Calculated properties

Q: What does MACE-MPA-0 (machine-learned potential) give for In2MgSe2Te2 (C2)?
A: The bulk modulus is 26 GPa.

Q: What does DFT-PBEsol give for Zn3AgLa2 (P-6m2)?
A: The bulk modulus is 61 GPa.

Q: What does DFT-PBEsol give for Al3As2Sb (Imm2)?
A: The bulk modulus is 65 GPa.

Q: What does PET-OMat-S (machine-learned potential) give for PbSi2CGe2 (P3m1)?
A: The bulk modulus is 70 GPa.